DFT results

W3Ti (#223)
functional: DFT (r2SCAN)
DOS within ~0.2 eV of EF: 1.037 states/eV per atom

PdCu3 (#139)
functional: N12
DOS within ~0.2 eV of EF: 0.306 states/eV per atom
average vF: 8.456 10⁵ m/s
Drude plasma energy ħω_p averaged over directions: 7.239 eV
ωp (basal plane): 6.995 eV
Drude plasma frequency for light polarized along c: 7.703 eV
orientation-averaged ρλ product: 8.805 10⁻¹⁶ Ω m²